DFT results

[r2SCAN] a-InGaZnO₄ (cooling rate 270 K/ps), O atom (bonded to 1 In, 1 Ga and 1 Zn; 2.71 Å from the defect) at an O vacancy holding one H (charge +1; as H on metal; the missing O was bonded to 2 In and 1 Ga; nearest metals Ga at 1.9 Å, In at 2.1 Å, In at 2.5 Å, Ga at 3.5 Å and In at 3.5 Å) (remark: such values missed their lab check; a learned potential made the glass): ¹⁷O quadrupolar coupling constant C_Q = 5.68 MHz, electric field gradient asymmetry parameter = 0.34